Simulation summary

Within TASK on r2SCAN geometries, In-site-doped In2O3 (Ia-3) with [Re]/([Re] + [In]) = 3.12% (9.5×10²⁰ cm⁻³) (periodic supercell, dopant charge state q = 0, site next to 6 O, undoped r2SCAN cell parameters, site point group -3, SOC not included) (remark: not checked against measurements; one dopant per cell can't show mixed charge states) is found to have a free-electron count per dopant of 1.

Within LAK on r2SCAN geometries, BP (F-43m) with 3.12% of the B atoms replaced by C (1.3×10²¹ cm⁻³) (neutral dopants in a periodic supercell, undoped r2SCAN lattice parameters, without SOC) (remark: not checked against measurements) is found to have a free-electron count per dopant of 1.

Within LAK on r2SCAN geometries, β-Ga2O3 (C2/m) with substitutional Re_Ga at a concentration of 1.6×10²¹ cm⁻³ (4.17% of Ga sites) (periodic neutral impurity centers of C1h symmetry, 6 O in the first coordination shell, pristine r2SCAN lattice vectors, non-SOC calculation) (remark: not checked against measurements; one dopant per cell can't show mixed charge states; dopant states pin the Fermi level, so the carrier count is an estimate) is found to have a free-electron count per dopant of 0.19.

Within TASK on r2SCAN geometries, InN (P63mc) with C on 2.78% of the In sites (8.9×10²⁰ cm⁻³) (periodic array of neutral dopants, at the undoped r2SCAN lattice, site symmetry m, no spin-orbit coupling) (remark: not checked against measurements) is found to have a free-electron count per dopant of 1.

Within DFT-r2SCAN, Ga-doped MgZnO2 (Pmc2₁) with 3.12% of the Zn sites replaced by Ga (6.6×10²⁰ cm⁻³) (ordered-alloy model without spin-orbit coupling, periodic arrangement of neutral dopant atoms, undoped bulk r2SCAN cell dimensions) (remark: not checked against measurements) is found to have a free-electron count per dopant of 1.

GaN (P63mc) at a doping level of 1.2×10²¹ cm⁻³ (2.78% substitution of Ga by Ti) (periodic neutral doping, host r2SCAN lattice, single mirror plane at the site, without spin-orbit coupling) was studied in LAK on r2SCAN geometries (remark: not checked against measurements; another form is close in energy, and other methods may prefer it; one dopant per cell can't show mixed charge states; dopant states pin the Fermi level, so the carrier count is an estimate), where its free-electron count per dopant equals 0.06.

iodine-doped SnO2 (P42/mnm) with [I_O] = 5.7×10²⁰ cm⁻³ (1.04% of that sublattice) (periodic neutral doping, host r2SCAN lattice, single mirror plane at the site, without spin-orbit coupling) was studied in LAK on r2SCAN geometries (remark: not checked against measurements; another form is close in energy, and other methods may prefer it), where its free-electron count per dopant equals 1.

rutile GeO2 (P42/mnm) with W on 6.25% of the Ge sites (2.2×10²¹ cm⁻³) (periodic array of neutral dopants, at the undoped r2SCAN lattice, site symmetry mmm, no spin-orbit coupling) was studied in DFT-r2SCAN (remark: not checked against measurements; another form is close in energy, and other methods may prefer it; one dopant per cell can't show mixed charge states; dopant states pin the Fermi level, so the carrier count is an estimate), where its free-electron count per dopant equals 0.02.

MgZnO2 in space group Pmc2₁ doped to 1.3×10²¹ cm⁻³ with Ce on the Mg sublattice (6.25% of sites) (ordered-alloy model without spin-orbit coupling, periodic arrangement of neutral dopant atoms, undoped bulk r2SCAN cell dimensions) was studied in HSE06 on r2SCAN geometries (remark: not checked against measurements; one dopant per cell can't show mixed charge states), where its free-electron count per dopant equals 1.

Within HSE06 on r2SCAN geometries, MgZnO2 in space group Pmc2₁ doped to 1.3×10²¹ cm⁻³ with Al on the Mg sublattice (6.25% of sites) (ordered-alloy model without spin-orbit coupling, periodic arrangement of neutral dopant atoms, undoped bulk r2SCAN cell dimensions) (remark: not checked against measurements) is found to have a free-electron count per dopant of 1 and a computed bandgap of the undoped material of 3.844 eV.

Within HSE06 on r2SCAN geometries, cubic SrTiO3 (Pm-3m) with Sb on 12.5% of the Ti sites (2.1×10²¹ cm⁻³) (periodic array of neutral dopants, at the undoped r2SCAN lattice, no spin-orbit coupling) (remark: not checked against measurements; forms that distort the whole host were lower) is found to have a free-electron count per dopant of 1.

Within TASK on r2SCAN geometries, MgZnO2 (Pmc21) with Cl on 1.56% of the O sites (6.6×10²⁰ cm⁻³) (ordered alloy, periodic array of neutral dopants, site beside 2 Mg and 2 Zn, at the undoped r2SCAN lattice, site symmetry m, no spin-orbit coupling) (remark: not checked against measurements; another form is close in energy, and other methods may prefer it) is found to have a free-electron count per dopant of 1.

Zn2SnO4 (P4122) with H on 3.12% of the O sites (1.5×10²¹ cm⁻³) (periodic array of neutral dopants, site beside 3 Zn and 1 Sn, at the undoped r2SCAN lattice, site symmetry 1, no spin-orbit coupling) was studied in HSE06 on r2SCAN geometries (remark: not checked against measurements), where its free-electron count per dopant equals 1 and its computed bandgap of the undoped material equals 3.226 eV.

Within DFT-r2SCAN, InGaZnO4:Zr (R3m) at a doping concentration of 4.9×10²⁰ cm⁻³ (4% of In replaced) (crystalline, Ga and Zn in distinct layers, ordered neutral dopants, lattice constants fixed at pristine r2SCAN values, SOC neglected) (remark: not checked against measurements) is found to have a free-electron count per dopant of 1.

Within TASK on r2SCAN geometries, Si-doped InAlP2 (P-4m2, 3.12% of Al sites substituted, 3.4×10²⁰ cm⁻³) (ordered-alloy model without spin-orbit coupling, periodic arrangement of neutral dopant atoms, undoped bulk r2SCAN cell dimensions) (remark: not checked against measurements) is found to have a free-electron count per dopant of 1.

BP (F-43m) with S on 6.25% of the P sites (2.7×10²¹ cm⁻³) (periodic array of neutral dopants, at the undoped r2SCAN lattice, no spin-orbit coupling) was studied in TASK on r2SCAN geometries (remark: not checked against measurements), where its free-electron count per dopant equals 1.

InP (F-43m) with Hf on 3.12% of the In sites (6.1×10²⁰ cm⁻³) (periodic array of neutral dopants, at the undoped r2SCAN+rVV10 lattice, no spin-orbit coupling) was studied in DFT-r2SCAN (remark: not checked against measurements; one dopant per cell can't show mixed charge states; dopant states pin the Fermi level, so the carrier count is an estimate), where its free-electron count per dopant equals 0.12.

Zn2SnO4 (P4122) with 3.12% of the Zn atoms replaced by Hf (7.7×10²⁰ cm⁻³) (ordered neutral dopants, site CN = 6 (O neighbors), undoped-host lattice (r2SCAN), w/o SOC) was studied in DFT-r2SCAN (remark: not checked against measurements), where its free-electron count per dopant equals 2.

Within LAK on r2SCAN geometries, I-doped ZnSe (F-43m, 3.4×10²⁰ cm⁻³, 1.56% of Se sites substituted) (neutral dopants in a periodic supercell, undoped r2SCAN lattice parameters, without SOC) (remark: not checked against measurements) is found to have a free-electron count per dopant of 1.

ZnO:Lu (P6_3mc, N_Lu = 5.9×10²⁰ cm⁻³, substitutional on 1.39% of the Zn sublattice) (neutral dopants in a periodic supercell, undoped r2SCAN lattice parameters, without SOC) was studied in DFT-r2SCAN (remark: not checked against measurements), where its free-electron count per dopant equals 1.

Si-doped GaSb (F-43m, 2.7×10²⁰ cm⁻³, 1.56% of Ga sites substituted) (neutral dopants in a periodic supercell, lattice constants fixed at the undoped r2SCAN+rVV10 values, without SOC) was studied in DFT-r2SCAN (remark: not checked against measurements), where its free-electron count per dopant equals 1.

MgZnO2 in space group Pmc2₁ doped to 2.6×10²¹ cm⁻³ with F on the O sublattice (6.25% of sites) (ordered alloy, periodic array of neutral dopants, site beside 2 Mg and 2 Zn, at the undoped r2SCAN lattice, site symmetry m, no spin-orbit coupling) was studied in LAK on r2SCAN geometries (remark: not checked against measurements; another form is close in energy, and other methods may prefer it), where its free-electron count per dopant equals 1.

H_O-doped rutile-type GeO2 (P42/mnm) at 1.04% O-site occupancy (7.5×10^20 cm^-3) (neutral dopants in a periodic supercell, undoped r2SCAN lattice parameters, without SOC) was studied in TASK on r2SCAN geometries (remark: not checked against measurements), where its free-electron count per dopant equals 1.

MgZnO2 in space group Pmc2₁ doped to 2.6×10²¹ cm⁻³ with Si on the Mg sublattice (12.5% of sites) (ordered-alloy model without spin-orbit coupling, periodic arrangement of neutral dopant atoms, undoped bulk r2SCAN cell dimensions) was studied in TASK on r2SCAN geometries (remark: not checked against measurements), where its free-electron count per dopant equals 2.

InGaZnO4 (space group R3m) doped with 1.4×10²¹ cm⁻³ Ge on 11.1% of the Zn sites (non-SOC calculation, crystal with distinct Ga and Zn layers, ordered array of charge-neutral dopants, local symmetry Cs, undoped lattice constants from r2SCAN) was studied in HSE06 on r2SCAN geometries (remark: not checked against measurements), where its free-electron count per dopant equals 2 and its computed bandgap of the undoped material equals 2.995 eV.

Te-doped AlP (F-43m, 7.6×10²⁰ cm⁻³, 3.12% of P sites substituted) (neutral dopants in a periodic supercell, undoped r2SCAN lattice parameters, without SOC) was studied in LAK on r2SCAN geometries (remark: not checked against measurements), where its free-electron count per dopant equals 1.

ZnO (P63mc) at a doping level of 2.6×10²¹ cm⁻³ (6.25% substitution of Zn by P) (periodic neutral doping, host r2SCAN lattice, single mirror plane at the site, without spin-orbit coupling) was studied in HSE06 on r2SCAN geometries (remark: not checked against measurements; one dopant per cell can't show mixed charge states), where its free-electron count per dopant equals 1.

Zn2SnO4 (P4122) with Ga on 3.12% of the Zn sites (7.7×10²⁰ cm⁻³) (periodic array of neutral dopants, site beside 6 O, at the undoped r2SCAN lattice, site symmetry 2, no spin-orbit coupling) was studied in LAK on r2SCAN geometries (remark: not checked against measurements; another form is close in energy, and other methods may prefer it), where its free-electron count per dopant equals 1.